{"formula": "infinite-layer LaNiO2", "xc": "PBE0", "remark": "in its own antiferromagnetic order", "net spin moment [μB/atom]": 0.00}